Computed values

- gaseous TiCp(OH)3, name: (cyclopentadienyl)trihydroxotitanium: ωB97X-D3(BJ) smallest O-Ti-O angle 102 degrees, largest O-Ti-O angle 105 degrees